A neutral Sn vacancy in SnSiO4 (I41/amd) (36-atom cell) was studied in GGA-PBEsol, where its cell spin magnetic moment equals 4 μB and its highest spin moment of any atom equals 0.427 μB. tetragonal Ge$_{2}$Si$_{5}$C (#82) was studied in PBE0, where its computed width of the largest electronic gap close to E$_{F}$ equals 1.591 eV and its computed energy separation between the highest filled and lowest empty states equals 1.591 eV.